First-principles data

formula  symmetry  theory  K0 [GPa]  observed
Cr2AlC MAX phase  P6_3/mmc  DFT (LDA)  214  bulk modulus = 138 GPa (sound velocities)